crystal & system & method & remark & Gibbs energy change under standard-state conditions at 25 °C [kJ/mol] \\
\hline
the aqueous conversion of [Zr(C2H3O2)2(H2O)4]²⁺ (dodecahedral, singlet, ligand bound by 4 carboxyl O) to [Zr(C2H3O2)2(H2O)5]²⁺ (tricapped trigonal prismatic, singlet, ligand bound by 4 carboxyl O) & balanced by liquid water; ligand, in any protonation state: acetate & ωB97M-V/SMD//B3LYP-D4 with no outer waters & not checked against measurements & 14.7 \\
aqueous conversion of [Hf(C2O4)(OH)(H2O)4]⁺ (pentagonal bipyramidal, singlet, ligand bound by 2 carboxyl O) to [Hf(C2O4)(OH)(H2O)5]⁺ (dodecahedral, singlet, ligand bound by 2 carboxyl O) & balanced by liquid water; ligand, in any protonation state: oxalate & PBE0-D3(BJ)/SMD//B3LYP-D4 with no outer waters & not checked against measurements & 18.5 \\
aqueous conversion of [Y(C2H3O2)(OH)(H2O)5]⁺ (dodecahedral, singlet, ligand bound by 2 carboxyl O) to [Y(C2H3O2)(OH)(H2O)6]⁺ (square antiprismatic, singlet, ligand bound by 1 carboxyl O) & balanced by liquid water; ligand, in any protonation state: acetate & ωB97M-V/SMD//B3LYP-D4 with 12 explicit outer waters and a learned potential's vibrations & not checked against measurements; unsure by about 10 kJ/mol & 12.0 \\
aqueous conversion of [Ba(C2HO4)(H2O)7]⁺ (tricapped trigonal prismatic, singlet, ligand bound by 2 carboxyl O, protonated at carboxyl O) to [Ba(C2HO4)(H2O)6]⁺ (dodecahedral, singlet, ligand bound by 2 carboxyl O, protonated at carboxyl O) & balanced by liquid water; ligand, in any protonation state: oxalate & r2SCAN-D4/SMD//B3LYP-D4 with no outer waters & not checked against measurements & 4.4 \\
aqueous conversion of [Hg(C6H5N3)(H2O)5]²⁺ (distorted octahedral, singlet, ligand bound by 1 ring N, protonated at ring N) to [Hg(C6H5N3)(H2O)4]²⁺ (square pyramidal, singlet, ligand bound by 1 ring N, protonated at ring N) & balanced by liquid water; ligand, in any protonation state: benzotriazole & LC-ωPBE-D3(BJ)/SMD//B3LYP-D4 with no outer waters & not checked against measurements & -6.9 \\
aqueous conversion of [Bi(C5H7O2)(OH)(H2O)2]⁺ (roughly square pyramidal, singlet, ligand bound by 2 carbonyl O) to [Bi(C5H7O2)(OH)(H2O)3]⁺ (pentagonal pyramidal, singlet, ligand bound by 2 carbonyl O) & balanced by liquid water; ligand, in any protonation state: acetylacetonate & r2SCAN-D4/SMD//B3LYP-D4 with no outer waters & not checked against measurements & -0.4 \\
aqueous conversion of [Ti(C6H4O2)2(OH)2]²⁻ (distorted octahedral, singlet, ligand bound by 4 phenolic O) to [TiO(C6H4O2)2]²⁻ (square pyramidal, singlet, ligand bound by 4 phenolic O) & balanced by liquid water; ligand, in any protonation state: catecholate & r2SCAN-D4/SMD//B3LYP-D4 with no outer waters & not checked against measurements & 24.5 \\
aqueous conversion of [Fe(C4H2O4)(H2O)4]⁺ (octahedral, sextet, ligand bound by 2 carboxyl O) to [Fe(C4H3O4)(OH)(H2O)4]⁺ (octahedral, sextet, ligand bound by 1 carboxyl O, protonated at carboxyl O) & balanced by liquid water; ligand, in any protonation state: maleate & r2SCAN-D4/SMD//B3LYP-D4 with no outer waters & not checked against measurements & 1.9 \\
aqueous conversion of [WCl(OH)3(H2O)2] (distorted octahedral, triplet) to [WOCl(OH)(H2O)3] (octahedral, singlet) & balanced by liquid water & PBE0-D3(BJ)/SMD//B3LYP-D4 with no outer waters & not checked against measurements & 57.2 \\
aqueous conversion of [Ce(C6H6NO6)(H2O)5] (distorted capped square antiprismatic, doublet, ligand bound by 1 amine N and 3 carboxyl O) to [Ce(C6H6NO6)(H2O)4] (dodecahedral, doublet, ligand bound by 1 amine N and 3 carboxyl O) & balanced by liquid water; ligand, in any protonation state: nitrilotriacetate & r2SCAN-D4/SMD//B3LYP-D4 with no outer waters & not checked against measurements; Ce's f orbital was held fixed, which can move it by several kJ/mol & 1.4 \\
the aqueous conversion of [Sb(H3SiO4)2(OH)(H2O)] (seesaw, singlet, ligand bound by 2 O, protonated at O ×6) to [Sb(H3SiO4)2(OH)] (trigonal pyramidal, singlet, ligand bound by 2 O, protonated at O ×6) & balanced by liquid water; ligand, in any protonation state: silicate & LC-ωPBE-D3(BJ)/SMD//B3LYP-D4 with no outer waters & not checked against measurements & -5.5 \\
aqueous conversion of [VCl2(OH)2(H2O)2]⁻ (octahedral, triplet) to [VCl2(OH)2]⁻ (tetrahedral, triplet) & balanced by liquid water & PBE0-D3(BJ)/SMD//B3LYP-D4 with no outer waters & not checked against measurements & 1.2 \\